Crystal; Space group; Functional; Remark; V/N [Å^3/atom]
V2NbGe2; P4/mbm; MACE-MPA-0 (machine-learned potential); -; 15
BrCl₃Cs₂I₂Sn; Aem2, no. 39; HSE06; -; 40
Cr₃Fe₅; Cmmm, no. 65; LDA; doubtful; 10
Ge₂O₈SiTi; Pmmm, no. 47; PBEsol; -; 9